DFT results

When NbRu2Fe (No. 123) is calculated with rVV10, the bulk modulus is 216 GPa. When Rb2K2ZnP2 (No. 166) is calculated with PBEsol+D3, the volume is 34 Å³/atom. When SrMgZn2In2 (P-3m1) is calculated with r2SCAN+SOC, the theoretical band gap is 0.0 eV. When C12H14N4O2 (P21/c) (at 1.5 GPa) is calculated with HSE06+D3, the mean electron mass is 2.19 m_e. When Cs4Rb4ZnHgBi4 (C2/m) (at 1 GPa) is calculated with PBEsol, the theoretical smallest direct gap is 0.496 eV. When Ti2RuGe2 (P4/mbm) is calculated with PBEsol, the energy of formation is -0.6 eV/atom. When xenon (No. 194) (under biaxial strain of -3.6% in the (0001) plane, other dimensions fixed) is calculated with r2SCAN+D3(BJ), the theoretical smallest direct gap is 6.927 eV. As measured, unstrained Xe (solid, Fm-3m) has a band gap of 9.3 eV (55 K). When Cd3Be5S4Se4 (No. 156) is calculated with PBEsol, the mean electron mass is 0.21 m_e.